Calculated properties

HfH2Se [R3m, rhombohedral] was studied in r2SCAN shifted to the HSE06 gap, where its long-wavelength index of refraction equals 3.59, its high-frequency relative permittivity equals 12.9, its index of refraction n for 589 nm light equals 3.19, its optical anisotropy Δn in the long-wavelength limit equals 0.573, its birefringence Δn at 589 nm equals 0.553 and its optical absorption edge at 1 μm⁻¹ (direct transitions only) equals 1.32 eV.

Rb2LaSmO4 [P2/m, monoclinic] was studied in r2SCAN shifted to the HSE06 gap, where its long-wavelength index of refraction equals 1.85, its high-frequency relative permittivity equals 3.42, its index of refraction n for 589 nm light equals 1.88, its optical anisotropy Δn in the long-wavelength limit equals 0.080, its birefringence Δn at 589 nm equals 0.086 and its Abbe number Vd equals 37.

Within r2SCAN shifted to the HSE06 gap, OsSbTe [P21/c, monoclinic] is found to have a long-wavelength index of refraction of 3.94, a high-frequency relative permittivity of 15.5, an index of refraction n for 589 nm light of 4.73, an optical anisotropy Δn in the long-wavelength limit of 0.212, a birefringence Δn at 589 nm of 0.393 and an optical absorption edge at 1 μm⁻¹ (direct transitions only) of 1.77 eV.

Within r2SCAN+rVV10 shifted to the HSE06 gap, Tl3Pb2NpS6 [C2/m, monoclinic] is found to have a long-wavelength index of refraction of 3.09, a high-frequency relative permittivity of 9.54, an index of refraction n for 589 nm light of 3.13, an optical anisotropy Δn in the long-wavelength limit of 0.163, a birefringence Δn at 589 nm of 0.432 and an optical absorption edge at 1 μm⁻¹ (direct transitions only) of 1.41 eV.